Simulation summary

| compound | symmetry | system | functional | remark | result |
|---|---|---|---|---|---|
| ordered PbSe0.5S1.5 | Pm, monoclinic | - | SG4 | doubtful: the cell and its end members may not have kept one structure | mixing energy relative to PbSe2 and PbS2 in the Pnnm structure -5.538 meV/atom |
| Na2TlInBr4 | P2/m, monoclinic | +3% uniaxial strain along [100] | MACE-MPA-0 (machine-learned potential) | - | volume 33.5 Å³ per atom |
| CaRh2O6 | P-31m, trigonal | - | DFT-r2SCAN | doubtful | lowest optical-branch frequency at the BZ center (negative for an imaginary mode) 93.36 1/cm |
| Mg3ZnSi2O8 | Cm, monoclinic | - | r2SCAN+D4 | doubtful | hole effective mass (harmonic mean over directions) 2.105 m_e |